An O atom (bonded to 1 In, 1 Ga and 1 Zn; 3.00 Å from the defect) at an O vacancy (charge +2; the missing O was bonded to 1 In, 1 Ga and 1 Zn; nearest metals In at 2.2 Å, Ga at 2.3 Å, Zn at 2.4 Å, Zn at 3.2 Å and Zn at 3.3 Å) in amorphous In-Ga-Zn oxide (In:Ga:Zn = 1:1:2) was studied in HSE06 on r2SCAN geometries (remark: such values missed their lab check; a learned potential made the glass), where its oxygen-17 quadrupolar coupling C_Q equals 6.12 MHz.
A gold-for-aluminum substitution in monoclinic Al₇ScN₈ (Cm) (ordered alloy, Wyckoff position 2a, coordinated by 4 N at an average distance of 1.91 Å) was studied in DD-RSH-CAM, where its zero-phonon transition energy for electron capture by the q = -1 defect equals 3.06 eV, its Franck-Condon shift d_FC for capture of an electron by a center of charge -1 equals 0.60 eV, its average phonon energy for electron capture in charge state -1 equals 78 meV, its lower bound on the Huang–Rhys factor S for electron capture in charge state -1 equals 7.6, its classical energy barrier to non-radiative electron capture by the defect in charge state -1 equals 2.54 eV and its luminescence band maximum for radiative capture of an electron by the defect with charge -1 equals 2.46 eV.